Within r²SCAN+rVV10, PH3 on chlorinated α-Al2O3(0001) (5.1 nm⁻² terminal Cl, 5.1 nm⁻² bridging OH) (not dissociated, surface concentration 0.73E14 cm-2) is found to have a shortest nonbonded distance from adsorbate P to surface H of 2.28 Å and a largest change in P-H bond length on adsorption of -0.013 Å.